DFT results

Task: estimate the r²SCAN result for Rb5ZnGeBr3 (C2/c).
Answer: mass density 3.35 g/cc, energy above the lowest-energy combination of other phases 57 meV/atom and cohesive energy Ec 2.52 eV/atom

Q: What does r2SCAN+rVV10 give for Cu2Hg2O5 (P4/mmm)?
A: The mass density is 9.71 g/cc, the energy above the lowest-energy combination of other phases is 311 meV/atom, the cohesive energy Ec is 2.93 eV/atom and the density of states at the Fermi energy is 0.58 per eV per atom.